First-principles data

Q: What does GGA-PBEsol give for ordered BaMgSi0.5Ge0.5 (Pmc2_1)?
A: The mass density is 4.352 g/cm^3, the nearest-neighbor distance averaged over all atoms is 3.008 Å, the a is 4.773 Å, the b lattice parameter is 8.307 Å, the lattice parameter c is 8.159 Å and the average distance from the Ba site to its 16 nearest neighbors is 3.667 Å.

Task: estimate the GGA-PBEsol result for PrAgGa2Al (I-4m2).
Answer: mass density 7.143 g/cm^3, nearest-neighbor distance averaged over all atoms 2.653 Å, a 4.181 Å, lattice parameter c 11.04 Å and average distance from the Pr site to its 16 nearest neighbors 3.330 Å

Q: What does r²SCAN give for TaPd2Zn (Fmmm)?
A: The mass density is 12.68 g/cm^3, the nearest-neighbor distance averaged over all atoms is 2.759 Å and the avg. distance from Ta to its 12 NNs is 2.771 Å.

Q: What does HSE give for Ca3Al2Se6 (R3)?
A: The mass density is 3.371 g/cm^3, the nearest-neighbor distance averaged over all atoms is 2.505 Å, the a is 7.404 Å, the lattice parameter c is 20.17 Å and the avg. distance from Ca to its 4 NNs is 2.832 Å.

Task: estimate the r²SCAN result for LiTiPtIn (F-43m).
Answer: mass density 9.553 g/cm^3, nearest-neighbor distance averaged over all atoms 2.741 Å, a 6.330 Å and average distance from the In site to its 8 nearest neighbors 2.741 Å

Q: What does GGA-PBEsol give for Ba2ZrPbO6 (I4/m)?
A: The mass density is 7.408 g/cm^3, the nearest-neighbor distance averaged over all atoms is 2.228 Å, the a is 5.942 Å, the lattice parameter c is 8.495 Å and the average distance from the Pb site to its 6 nearest neighbors is 2.167 Å.

Task: estimate the r²SCAN result for ScRhNiIn (F-43m).
Answer: mass density 8.416 g/cm^3, nearest-neighbor distance averaged over all atoms 2.741 Å, a 6.330 Å and average distance from the In site to its 8 nearest neighbors 2.741 Å

Q: What does rev-vdW-DF2 give for GeP (P-3m1)?
A: The mass density is 4.217 g/cm^3, the nearest-neighbor distance averaged over all atoms is 2.382 Å, the a is 3.712 Å, the lattice parameter c is 6.837 Å and the average distance from the Ge site to its 4 nearest neighbors is 2.407 Å.
In the lab, GeP (tetragonal high-pressure phase (distorted NaCl), quenched, I4mm) shows a density of 4.9 g/cm³ (X-ray density).

Q: What does r²SCAN give for ordered Ba0.25Ca0.75Te (Pm-3m)?
A: The mass density is 4.436 g/cm^3, the nearest-neighbor distance averaged over all atoms is 3.300 Å, the a is 6.600 Å and the average distance from the Ca site to its 6 nearest neighbors is 3.300 Å.

Task: estimate the HSE result for anti-ReO3 copper nitride (+0.8% (110) biaxial strain).
Answer: mass density 6.059 g/cm^3, nearest-neighbor distance averaged over all atoms 1.913 Å, d_min(N–first shell) 1.909 Å, longest N–X distance (X = first-shell neighbor) 1.924 Å and strain perpendicular to the (110) plane -0.828 %
In the lab, unstrained Cu3N (Pm-3m) shows a density of 5.84 g/cm³ (298 K).

Q: What does r²SCAN give for ZnScGaSe2STe (P1)?
A: The mass density is 4.306 g/cm^3, the nearest-neighbor distance averaged over all atoms is 2.408 Å, the a is 5.883 Å, the b lattice parameter is 5.979 Å, the lattice parameter c is 6.784 Å and the avg. distance from Se to its 3 NNs is 2.492 Å.

Task: estimate the GGA-PBEsol result for V3Al (Pm-3n) (uniaxial [110] strain of +0.75%).
Answer: mass density 5.566 g/cm^3, nearest-neighbor distance averaged over all atoms 2.380 Å, d_min(V–first shell) 2.273 Å, longest V–X distance (X = first-shell neighbor) 2.967 Å and mean strain normal to the load axis -0.361 %

Q: What does r²SCAN give for InGa2BAsP3 (Cm)?
A: The mass density is 4.543 g/cm^3, the nearest-neighbor distance averaged over all atoms is 2.223 Å, the a is 12.78 Å, the b lattice parameter is 3.789 Å, the lattice parameter c is 6.626 Å and the lattice parameter β (conventional cell) is 99.54 °.

Q: What does r²SCAN give for zinc-blende CdTe (F-43m) (-1% biaxial strain in the (110) plane)?
A: The mass density is 5.714 g/cm^3, the nearest-neighbor distance averaged over all atoms is 2.826 Å, the d_min(Te–first shell) is 2.826 Å, the longest Te–X distance (X = first-shell neighbor) is 2.833 Å and the strain perpendicular to the (110) plane is 0.940 %.
Experiment gives unstrained CdTe (F-43m) a density of 5.84 g/cm³.

Task: estimate the GGA-PBEsol result for NaC2S2 (C2/m).
Answer: mass density 1.704 g/cm^3, nearest-neighbor distance averaged over all atoms 1.832 Å, a 13.87 Å, b lattice parameter 7.740 Å, lattice parameter c 4.211 Å and lattice parameter β (conventional cell) 106.6 °

Task: estimate the r²SCAN result for CsLiTeBr4Cl2 (C2).
Answer: mass density 3.270 g/cm^3, nearest-neighbor distance averaged over all atoms 2.722 Å, a 6.839 Å, b lattice parameter 12.08 Å, lattice parameter c 8.098 Å and lattice parameter β (conventional cell) 92.54 °